DFT results

NaScAsPO7 (space group P1) | r2SCAN meta-GGA | energy of mixing from NaScAs2O7 and NaScP2O7 in the C2 structure 2.223 meV/atom
HfZr4Ti2N7 (space group R3m) | SOGGA11 | density of states within about 0.4 eV of the Fermi level 0.357 states/eV per atom
cinnabar-type CdTe, Al_Cd, 1 in every 12 substituted | r2SCAN meta-GGA | lattice constant a 4.548 Å | lattice constant c 10.55 Å | mean distance from the doped site to its 4 nearest neighbours 2.721 Å | change in volume per atom -0.360 %
V4Rh4Co (space group I4/mmm) | DFT (PBEsol) | formation energy -0.30 eV per atom
Hf3FeN (space group Cmcm), Ga_Fe, 1 in every 6 substituted | r2SCAN+rVV10 | density of states within about 0.4 eV of the Fermi level 0.548 states/eV per atom
(001)-oriented Ti5Co6Ni surface (space group Immm), thickness t = 11.8 Å | r2SCAN meta-GGA | surface energy 2.39 J/m²
In5AlP2As4 (space group P3m1), C_P (next to 3 Al and 1 In), 1 in every 8 substituted | r2SCAN meta-GGA | lattice constant a 4.167 Å | lattice constant c 20.81 Å | mean distance from the doped site to its 4 nearest neighbours 2.152 Å | change in volume per atom -1.929 %
La2YScO6 (space group R3) | HSE06 hybrid DFT | computed widest gap near the Fermi level 5.486 eV | computed gap between filled and empty levels 5.486 eV
(100)-oriented Zn5STe4 surface (space group Imm2), thickness t = 6.3 Å | DFT (PBEsol) | ionization energy 5.36 eV
RbNaPb2SbAs (space group Cm) | r2SCAN meta-GGA | hole mass (harmonic mean over directions) 0.417 m_e | shear modulus (Hill average) 12.23 GPa | Young's modulus (Hill average) 31.03 GPa | highest zone-centre vibration of the computed cell 174.0 cm⁻¹ | energy of mixing from RbNaPb2As2 and RbNaPb2Sb2 in the P3m1 structure 8.266 meV/atom | Poisson's ratio (Hill average) 0.268
(100)-oriented NaLiSeO4 surface (space group I-4), thickness t = 7.9 Å | DFT (PBEsol) | surface energy 0.31 J/m²
GaAlAsSb (space group R3m), Mg_Ga (next to 4 As), 1 in every 8 substituted | HSE06 hybrid DFT | computed widest gap near the Fermi level 0.811 eV | computed gap between filled and empty levels 0.000 eV
In2Ga3AlSb6 (space group P-4m2) | PET-MAD-S 1.6 (machine-learned potential) | shear modulus (Hill average) 24.73 GPa | Young's modulus (Hill average) 62.91 GPa | elastic constant C11 83.40 GPa | elastic constant C12 18.83 GPa | elastic constant C13 35.21 GPa | elastic constant C33 68.71 GPa
(100)-oriented TiCo2NiSi2 surface (space group Pmn2_1), thickness t = 5.4 Å | MACE-MPA-0 (machine-learned potential) | surface energy 2.35 J/m²
(110)-oriented Ti3MoNi2 surface (space group P4/mmm), thickness t = 8.7 Å | PET-OMat-S (machine-learned potential) | surface energy 1.94 J/m²
La4AuBr5 (space group C2/m) | r2SCAN meta-GGA | formation energy -1.83 eV per atom
CeNi2Si2 (space group I4/mmm), neutral Vac_Si, supercell size: 25 atoms | DFT (PBEsol) | density of states within about 0.4 eV of the Fermi level 1.817 states/eV per atom
SrCoSeO6 (space group P312), (11-20) surface, 7.3 Å film | r2SCAN meta-GGA | magnetic moment 0.26 μB per atom
Sc3Hf9Al23Ga (space group Cm) | r2SCAN meta-GGA | lattice constant a 9.129 Å | lattice constant b 15.81 Å | lattice constant c 9.123 Å
Zr2AgS4 (space group I4_1/amd) | HSE12s | density of states within about 0.4 eV of the Fermi level 0.353 states/eV per atom
Pd4Au3Al (space group I4/mmm) | DFT (PBEsol) (remark: without LO-TO splitting) | highest zone-center phonon 234 cm⁻¹
In2Ge (space group Fm-3m) | DFT (PBEsol) (remark: doubtful) | density of states within about 0.2 eV of the Fermi level 0.235 states/eV per atom
Cd4AlZn7S12 (space group Cm), close pair | r2SCAN+D3(BJ) (remark: doubtful: the reference from which the result counts may be unsound) | interaction energy of the pair (negative for attraction) 0.179 eV
Cs3TeO4F (space group P-43m), neutral Vac_Te, 36 atoms per supercell, pure elements as reference | r2SCAN+rVV10 | formation energy 10.65 eV
Ra2YOsO6 (space group Fm-3m), Se_O, 1 in every 18 substituted | r2SCAN meta-GGA (remark: not the ground state) | mean distance from the doped site to its nearest neighbour 2.387 Å | change in volume per atom 5.411 %
VOF2 (space group Imm2), sheet, 3 layers | r2SCAN+D3(BJ) | magnetic moment 0.25 μB per atom
TiGe3O8 (space group Pmmm), Ga_Ge (site 2 of 3), 1 in every 9 substituted | optPBE-vdW (remark: doubtful: it includes the strain energy of another functional's geometry) | substitution energy 0.93 eV
HfNi2Si3 (space group C2/m), neutral Hf interstitial, 48-atom cell, from the pure elements | r2SCAN meta-GGA | formation energy 3.67 eV
Sr2CoO2Br2 (space group I4/mmm), P_O, 1 in every 10 substituted | r2SCAN+D3(BJ) (remark: doubtful: two programs disagree under rVV10) | density of states within about 0.4 eV of the Fermi level 0.067 states/eV per atom
(110)-oriented Sc3Si surface (space group Pnma), thickness t = 8.2 Å | LDA (VWN) (remark: doubtful: it includes the strain energy of another functional's geometry) | surface energy 1.54 J/m²
WPt6Ni (space group P4/mmm), neutral Vac_W, 32 atoms per supercell, pure elements as reference | DFT (PBEsol) | formation energy 1.37 eV
GaAl2N2P (space group Cm) | PET-OMAD-S (machine-learned potential) | elastic Debye temperature 564.2 K